Formula & Symmetry & Method & Result \\
\hline
Na3Ca2ZrO6 & C2/m & r²SCAN & calcium 3d density of states at the Fermi energy per eV per calcium atom 0.034; zirconium 4d density of states at the Fermi energy per eV per zirconium atom 0.013; oxygen 2p density of states at the Fermi energy per eV per oxygen atom 1.05 \\
GaTi4Se8 & R-3m & r²SCAN & gallium 4s density of states at the Fermi energy per eV per gallium atom 0.064; gallium 4p density of states at the Fermi energy per eV per gallium atom 0.027; titanium 3d density of states at the Fermi energy per eV per titanium atom 0.99; selenium 4p density of states at the Fermi energy per eV per selenium atom 0.077 \\
Au8ZnAl2 & P-1 & r²SCAN & gold 5d density of states at the Fermi energy per eV per gold atom 0.060; zinc 3d density of states at the Fermi energy per eV per zinc atom 0.004; aluminum 3p density of states at the Fermi energy per eV per aluminum atom 0.30 \\
ScNiGa3 & Pnma & r²SCAN & scandium 3d density of states at the Fermi energy per eV per scandium atom 0.75; nickel 3d density of states at the Fermi energy per eV per nickel atom 0.35; gallium 4s density of states at the Fermi energy per eV per gallium atom 0.033; gallium 4p density of states at the Fermi energy per eV per gallium atom 0.23 \\
Ca2RhO4 & Pbam & r²SCAN & calcium 3d density of states at the Fermi energy per eV per calcium atom 0.018; rhodium 4d density of states at the Fermi energy per eV per rhodium atom 0.82; oxygen 2p density of states at the Fermi energy per eV per oxygen atom 0.13 \\
Sr2MnCrO6 & P4/mmm & r2SCAN+U & strontium 4d density of states at the Fermi energy per eV per strontium atom 0.043; manganese 3d density of states at the Fermi energy per eV per manganese atom 0.012; chromium 3d density of states at the Fermi energy per eV per chromium atom 1.18; oxygen 2p density of states at the Fermi energy per eV per oxygen atom 0.20 \\
YRh3As2 & C2/m & r²SCAN & yttrium 4d density of states at the Fermi energy per eV per yttrium atom 0.22; rhodium 4d density of states at the Fermi energy per eV per rhodium atom 0.35; arsenic 4s density of states at the Fermi energy per eV per arsenic atom 0.015; arsenic 4p density of states at the Fermi energy per eV per arsenic atom 0.15 \\
LaSc5Ru4 & P4/mmm & r²SCAN & lanthanum 5d density of states at the Fermi energy per eV per lanthanum atom 1.57; lanthanum 4f density of states at the Fermi energy per eV per lanthanum atom 0.19; scandium 3d density of states at the Fermi energy per eV per scandium atom 0.52; ruthenium 4d density of states at the Fermi energy per eV per ruthenium atom 0.36 \\
Y3Ru2Si4 & C2/m & r²SCAN & yttrium 4d density of states at the Fermi energy per eV per yttrium atom 0.49; ruthenium 4d density of states at the Fermi energy per eV per ruthenium atom 0.56; silicon 3p density of states at the Fermi energy per eV per silicon atom 0.23 \\
Mn2CoGe & Imm2 & r²SCAN & manganese 3d density of states at the Fermi energy per eV per manganese atom 0.57; cobalt 3d density of states at the Fermi energy per eV per cobalt atom 0.51; germanium 4s density of states at the Fermi energy per eV per germanium atom 0.054; germanium 4p density of states at the Fermi energy per eV per germanium atom 0.25 \\
Cs2LiNiBr6 & P-3m1 & r2SCAN+U+rVV10 & nickel 3d density of states at the Fermi energy per eV per nickel atom 0.24; bromine 4p density of states at the Fermi energy per eV per bromine atom 0.42 \\
VPd6Tl & P4/mmm & r²SCAN & vanadium 3d density of states at the Fermi energy per eV per vanadium atom 1.09; palladium 4d density of states at the Fermi energy per eV per palladium atom 0.48; thallium 6s density of states at the Fermi energy per eV per thallium atom 0.034; thallium 6p density of states at the Fermi energy per eV per thallium atom 0.093 \\
TiTa2Pd & P4mm & r²SCAN & titanium 3d density of states at the Fermi energy per eV per titanium atom 0.83; tantalum 5d density of states at the Fermi energy per eV per tantalum atom 0.72; palladium 4d density of states at the Fermi energy per eV per palladium atom 0.29 \\
CrZn12 & I4/mmm & r²SCAN & chromium 3d density of states at the Fermi energy per eV per chromium atom 0.44; zinc 3d density of states at the Fermi energy per eV per zinc atom 0.005 \\
CaLaCuFeO6 & Pc & r2SCAN+U & calcium 3d density of states at the Fermi energy per eV per calcium atom 0.010; lanthanum 5d density of states at the Fermi energy per eV per lanthanum atom 0.011; lanthanum 4f density of states at the Fermi energy per eV per lanthanum atom 0.005; copper 3d density of states at the Fermi energy per eV per copper atom 0.25; iron 3d density of states at the Fermi energy per eV per iron atom 0.21; oxygen 2p density of states at the Fermi energy per eV per oxygen atom 0.16 \\
YPtIn4 & Cmcm & r²SCAN & yttrium 4d density of states at the Fermi energy per eV per yttrium atom 0.40; platinum 5d density of states at the Fermi energy per eV per platinum atom 0.11; indium 5s density of states at the Fermi energy per eV per indium atom 0.037; indium 5p density of states at the Fermi energy per eV per indium atom 0.16 \\
YScCu2As4 & P4mm & r²SCAN & yttrium 4d density of states at the Fermi energy per eV per yttrium atom 0.15; scandium 3d density of states at the Fermi energy per eV per scandium atom 0.20; copper 3d density of states at the Fermi energy per eV per copper atom 0.10; arsenic 4s density of states at the Fermi energy per eV per arsenic atom 0.022; arsenic 4p density of states at the Fermi energy per eV per arsenic atom 0.24 \\
Mg3TiIr4 & P4/mmm & r²SCAN & titanium 3d density of states at the Fermi energy per eV per titanium atom 0.41; iridium 5d density of states at the Fermi energy per eV per iridium atom 0.32 \\
TiV5W6 & Immm & r²SCAN & titanium 3d density of states at the Fermi energy per eV per titanium atom 1.10; vanadium 3d density of states at the Fermi energy per eV per vanadium atom 0.83; tungsten 5d density of states at the Fermi energy per eV per tungsten atom 0.74 \\
LaAu2Ga3 & P6/mmm & r²SCAN & lanthanum 5d density of states at the Fermi energy per eV per lanthanum atom 0.44; lanthanum 4f density of states at the Fermi energy per eV per lanthanum atom 0.13; gold 5d density of states at the Fermi energy per eV per gold atom 0.076; gallium 4s density of states at the Fermi energy per eV per gallium atom 0.087; gallium 4p density of states at the Fermi energy per eV per gallium atom 0.20 \\
La2Zn3Ga4Sn & P-4m2 & r²SCAN & tin 5p density of states at the Fermi energy per eV per tin atom 0.091 \\
GaCr2Se4 & Fd-3m & r²SCAN & gallium 4s density of states at the Fermi energy per eV per gallium atom 0.10; gallium 4p density of states at the Fermi energy per eV per gallium atom 0.14; chromium 3d density of states at the Fermi energy per eV per chromium atom 0.50; selenium 4p density of states at the Fermi energy per eV per selenium atom 0.13 \\
Ba7BiSe5 & Cmcm & r2SCAN+rVV10 & barium 5d density of states at the Fermi energy per eV per barium atom 0.18; bismuth 6s density of states at the Fermi energy per eV per bismuth atom 0.004; bismuth 6p density of states at the Fermi energy per eV per bismuth atom 0.057; selenium 4p density of states at the Fermi energy per eV per selenium atom 0.011 \\
LaIrIn2Bi & P4/mmm & r2SCAN+rVV10 & lanthanum 5d density of states at the Fermi energy per eV per lanthanum atom 0.30; lanthanum 4f density of states at the Fermi energy per eV per lanthanum atom 0.094; iridium 5d density of states at the Fermi energy per eV per iridium atom 0.19; indium 5s density of states at the Fermi energy per eV per indium atom 0.17; indium 5p density of states at the Fermi energy per eV per indium atom 0.39; bismuth 6s density of states at the Fermi energy per eV per bismuth atom 0.019 \\